Calculated properties

| compound | space group | method | result |
|---|---|---|---|
| Li3CoFeS4 | Cm, #8 | r2SCAN meta-GGA | bulk modulus B0 45 GPa |
| FeIn2VO6 | Pca2_1, #29 | r²SCAN+U | modulus of rigidity 75 GPa; modulus of elasticity in tension 198 GPa |
| Bi2CoTe5 | P-3, #147 | r²SCAN+rVV10 | mean atomic volume 31.5 Å³/atom |
| Co2NiCuBe3 | I4mm, #107 | r2SCAN meta-GGA | net spin moment 0.47 μB/atom |